Simulation summary

formation of N(CH3)2* and NH2* from (CH3)2NNH2* on iridium (111) precovered with CH2CHCH2 at an areal density of 2.9 × 10¹⁴ cm⁻², 1.03 nm² cell by harmonic transition-state theory on r2SCAN+rVV10//rev-vdW-DF2 (remark: the same calculation in rev-vdW-DF2 missed its lab check on clean surfaces' barriers; the layer rearranges into a higher form than its reference, and a lower one may exist; any barrier to entering the layer is left out; may be too fast, as any rise to the separated fragments isn't counted) => log10 of the reactive sticking probability at 300 °C, assuming no blocking by the layer 0.0
bare Si0.5Ge0.5(100), with buckled dimers (p(2×2)), O atom (bonded to H and C) of intact adsorbed HCOOH, coverage 0.82 per nm² by PBEsol ΔSCF on r2SCAN+rVV10 geometries (remark: one random arrangement of the alloy; less sure, as electrons probably drifted into a level that the hole pulls down) => O 1s binding energy (referenced to the vacuum level of the adsorbate-free surface, calibrated to one measured line) 538.75 eV
a-GaZnO (Ga:Zn = 2:1), O atom (bonded to 2 Ga and 1 Zn; 1.97 Å from the defect) at interstitial H (charge -1; as a hydroxyl; nearest metals Ga at 2.4 Å, Ga at 2.5 Å, Ga at 2.6 Å, Ga at 2.8 Å and Zn at 3.0 Å) by HSE06 on r2SCAN geometries (remark: such values missed their lab check; a learned potential made the glass; metals trap two of the electrons; includes a lasting rearrangement of the glass) => C_Q (e²qQ/h) of ¹⁷O 5.41 MHz
substitutional V on the Ir site in amorphous Ir$_{45}$Ta$_{55}$, mean over sites by r2SCAN (remark: a learned potential made the glass) => Bader charge on the V atom 0.85 e, volume of the Bader basin of V 10.6 Å3, local moment on the V atom 0.6 μB, d$_{NN}$ of V 2.52 angstrom
amorphous In-Ga-Zn oxide (In:Ga:Zn = 2:3:1), O atom (bonded to 1 In and 2 Ga at 1.86 to 2.20 Å), defect-free, quenched sample 6 by LAK on r2SCAN geometries (remark: such values missed their lab check; a learned potential made the glass) => C_Q (e²qQ/h) of ¹⁷O 5.40 MHz
the gas-phase ligand exchange RhH2F4 + SiH4 → RhH3F3 + SiH3F by ωB97X-D3(BJ) (remark: a species has a lower, rearranged form; a species is a high-lying quartet, not what would really form) => length of the reacting Rh–F bond in the first reactant 1.81 angstrom, Mayer bond order of the first reactant's reacting rhodium–fluorine bond 0.91, Hirshfeld partial charge on the Rh atom of the first reactant 0.77 e
gaseous BCl2(OPh), name: dichloro(phenoxy)borane by G0W0@ωB97X-D3(BJ)//ωB97X-D3(BJ) (remark: not checked against measurements) => ionisation energy of occupied level 18, counted from the highest, degenerate levels grouped 20.3 eV, ionisation energy of occupied level 19, counted from the highest, degenerate levels grouped 20.6 eV, ionisation energy of occupied level 20, counted from the highest, degenerate levels grouped 23.9 eV, ionisation energy of occupied level 21, counted from the highest, degenerate levels grouped 25.5 eV, ionisation energy of occupied level 22, counted from the highest, degenerate levels grouped 26.2 eV, ionisation energy of occupied level 23, counted from the highest, degenerate levels grouped 26.8 eV
zinc-blende GaAs [F-43m], Ga on As's site next to interstitial H, net spin 1 μB at charge 0 and 0 μB at charge -1 by r2SCAN (remark: from an extrapolated curve; such barriers missed their lab check, and real ones can be far lower) => Marcus barrier for conduction-band electron capture by the 0 charge state 0.41 eV, E$_b$,p (classical, CC diagram, q = -1 before capture) 0.07 eV, Marcus barrier height for hole trapping at the defect with charge -1 0.03 eV
HfO$_2$ (amorphous, 6.7 surface F per nm²), surface Hf atom (bonded to 4 O and F, and to 2 F of the adsorbate; 3.3 Å below the adsorbate-free surface's top heavy atom) beside reacted NF3 (split into NO (with O from the slab, with no bond to the surface) and 3 × F (on Hf)), coverage 0.84 per nm² by HSE06 ΔSCF on r2SCAN+rVV10 geometries (remark: its lab check passed, but had no case like this; one small patch, and a learned potential made the glass; the surface is metastable, as it has a lower form; its calibration, in a metal, may not carry over; other products may be lower; less sure for a transition metal in a compound) => Hf 4f7/2 binding energy (referenced to the vacuum level of the adsorbate-free surface, calibrated to one measured line) 22.27 eV
the intermediate in the aqueous cleavage of the Si-N bond of Si(OH)3-NH2 (a cluster model of silicon nitride) by HF2⁻, 4 further explicit waters, etchant at 1 mol/L, associative path; at this point: adduct by ωB97M-V/SMD//B3LYP-D4 => WBI of the Si–N bond to the leaving group 0.41, central Si atomic charge (IAO) 1.90 e, IAO charge on the leaving N -0.77 e, Si-F WBO (newly formed bond) 0.48
the gas-phase protolysis GeHF3 + HF → GeF4 + H2 by r2SCAN-D4//ωB97X-D3(BJ) => molar reaction enthalpy Δ$_r$H at T = 298 K -42.8 kJ/mol
α-cristobalite SiO$_2$(101) with a surface NH$_2$ density of 4.9 nm⁻², O atom (in C4H10AlO; bonded to C and Al; accepting an H bond from N) of the adsorbed product of the step N-H* + AlMe2(OiPr) → N-AlMe(OiPr)* + CH4, coverage 0.61 per nm² by HSE06 ΔSCF on r2SCAN+rVV10 geometries (remark: not checked against measurements; one of several forms of this termination; the surface is metastable, as it has a lower form; the product may have lower forms) => ΔBE(O 1s) vs. O bonded to C and Al in AlMe2(OiPr)(g) -1.74 eV
aqueous oxidation of the Si-Si bond of SiF3-SiH2PH2 (a cluster model of phosphorus-doped silicon) by HO2⁻, 3 further explicit waters, etchant at 1 mol/L, multistep oxidation by ωB97M-V/SMD//B3LYP-D4 (remark: this method missed its lab check) => G(reactant complex) − G(separated reactants) at 25 °C 15.5 kJ/mol, relative Gibbs energy of the intermediate adduct (25 °C, separated reactants taken as zero) -58.6 kJ/mol, Gibbs energy of the second transition state relative to the separated reactants (2 Si-O bonds form, Si-Si breaks, O-O breaks and H transfer, 25 °C) -21.9 kJ/mol, Gibbs free energy of the product complex relative to the separated reactants at 25 °C -610.6 kJ/mol
surface reaction Ta(CH$_3$)$_3$Cl$_2$* + H* ⟶ Ta(CH$_3$)$_2$Cl$_2$* + CH$_4$* over Si-terminated TaSi$_2$(10-12) with 13.8 nm⁻² of preadsorbed H, 1.53 nm² cell by r2SCAN+rVV10//rev-vdW-DF2 (remark: the same calculation in rev-vdW-DF2 missed its lab check on clean surfaces' barriers; the surface itself rearranges; the layer rearranges into a higher form than its reference, and a lower one may exist; it binds differently on the clean surface) => ΔE$_{TS}$ relative to the clean surface (gas-phase reference for both) 1.21 eV
hydrogenated amorphous silicon carbide (SiC:H) with 42% H (modelled as Si40C44H60), reaction Si-C + HBr → Si-Br + H-C of one molecule with one Si-C bond, at one 1.89 Å bond picked for a low product, with the attacked Si bonded to 4 C, and the leaving C to 1 H and 3 Si at angles of 84°, 113° and 116° to the bond by rev-vdW-DF2 on r2SCAN+rVV10 geometries (remark: barely checked against measurements; the glass is a bond-switching model; probably about 0.2 eV too low, to judge by coupled cluster on molecules) => E$_{TS}$ (vs. free gas + empty glass) 1.59 eV, activation energy relative to the molecule's lowest-energy state next to the bond 1.26 eV
Ge4Se3S [P-1], Ga on Ge's site, an ordered alloy, on the 2i site with 1 S + 2 Se neighbours at a mean 2.53 Å by DD-RSH-CAM => d$_{min}$(Ga–S), q = +1 2.27 angstrom, Ga displacement from the ideal lattice site, charge state +1 0.72 angstrom, d$_{min}$(Ga–S), q = 0 2.41 angstrom, Ga displacement from the ideal lattice site, charge state 0 0.09 angstrom, d$_{min}$(Ga–S), q = -1 2.59 angstrom, Ga displacement from the ideal lattice site, charge state -1 0.21 angstrom